* orthorhombic Cu2CoSnSe4 (copper cobalt tin selenide) (space group No. 42), P = 4.5 GPa: HSEsol net spin moment 0.0 μB/atom
* double perovskite strontium copper tellurate: PBE+U+D3(BJ) net spin moment 0.1 μB/atom
* orthorhombic EuPtAlGa2 (space group No. 44): optB86b-vdW+U net spin moment 1.4 μB/atom
* tetragonal Sb2CoNiO6 (space group No. 99): DFT-HSE06 net spin moment 0.1 μB/atom
* Nb2RuFe (space group P4/mmm): DFT-PBE net spin moment 0.4 μB/atom
* TiWCN (space group P3m1), -3% uniaxial strain along [0001]: DFT-HSE06 net spin moment 0.3 μB/atom
* orthorhombic Ba2FeAlO5 (space group No. 74): PBE+U net spin moment 0.0 μB/atom
* orthorhombic Fe7Co (space group No. 71), (001) biaxial strain, ε∥ = +1%, ε⊥ = 0: DFT-PBEsol net spin moment 2.2 μB/atom
* Fe3SnSi (space group R3m), +2% biaxial strain in the (0001) plane: DFT-PBE net spin moment 1.1 μB/atom
* CdCl2-type nickel chloride, (0001) biaxial strain, ε∥ = -4.5%, ε⊥ = 0: DFT-r2SCAN net spin moment 0.7 μB/atom
* monoclinic Cd4Fe6MoO16 (space group No. 5): DFT-r2SCAN net spin moment 0.0 μB/atom
* Sr2Y2Ni4O11 (space group Cmmm): DFT-r2SCAN net spin moment 0.2 μB/atom
* tetragonal Pb2RuNbO6 (space group No. 87): RPBE net spin moment 0.1 μB/atom
* orthorhombic CoPtB (space group No. 69): DFT-PBE net spin moment 0.4 μB/atom
* tetragonal Nb2VO6 (space group No. 136): PBE+U net spin moment 0.0 μB/atom
* hexagonal MoWRu4Co2 (space group No. 187), (0001) in-plane biaxial strain of -2%: DFT-PBE net spin moment 0.4 μB/atom